Within HSE06 ΔSCF on r2SCAN+rVV10 geometries, a Ge atom (in GeH3; bonded to 3 H, and to N of the surface) of reacted GeH4 (split into GeH3 (on N) and H (on Ga)) on pristine GaN (10-10) facet (coverage = 1.01/nm2) (remark: not checked against measurements; a 3p hole stands in for the 3d one; other products may be lower) is found to have a core-level Ge 3d5/2 binding-energy shift (relative to Ge bonded to 4 H in gaseous GeH4) of -0.78 eV.